Simulation summary

We ran RPBE on the (100) surface of Co2Cu (C2/m) (9.0 Å film) and found that its average DOS within approximately ±0.2 eV of the Fermi level is 0.937 states/eV per atom, its spin polarisation in the vicinity of the Fermi level is -65.73 % and its maximum site-projected spin moment is 1.787 μ_B.